Computed values

| Compound | Symmetry | Method | Bulk modulus [GPa] |
|---|---|---|---|
| ordered KBr$_{0.5}$Cl$_{0.5}$ | R$\bar{3}$m, No. 166 | r2SCAN+rVV10 | 19 |
| Nb$_{21}$S$_8$ | I4/m, No. 87 | r2SCAN+rVV10 | 197 |
| Ba2DyCu2CoO7 | No. 46 | DFT-r2SCAN | 106 |
| Co2DyGe2 | I4/mmm, No. 139 | DFT-r2SCAN | 126 |
| Pd$_{16}$B$_3$ | C2/c, No. 15 | DFT (LDA) | 214 |
| SrNiTeO6 | P312 | r2SCAN+rVV10 | 116 |
| Zr5Ge3 | P63/mcm | r2SCAN+rVV10 | 131 |
| Sr$_8$Cr$_7$O$_{28}$(SeO$_4$) | P1, No. 1 | DFT-r2SCAN | 61 |
| orthorhombic SmVO$_3$ | - | r2SCAN+U | 198 |
| LiCu$_2$PS$_4$ | Pmn2$_1$, No. 31 | DFT-r2SCAN | 64 |
| PbZn$_2$GeN$_4$ | Pmn2$_1$, No. 31 | DFT-r2SCAN | 154 |
| Sc$_4$PdTe | P2$_1$/m, No. 11 | DFT-r2SCAN | 80 |
| Cs$_2$ZrSe$_3$ | Cmcm, No. 63 | r2SCAN+rVV10 | 23 |
| SmIr2B2 | Fddd | DFT-r2SCAN | 207 |
| Ge3TeSe2 | P-3m1 | DFT-PBEsol | 27 |
| Li$_5$Ni$_3$Sn$_2$O$_{10}$ | P1, No. 1 | r2SCAN+U | 125 |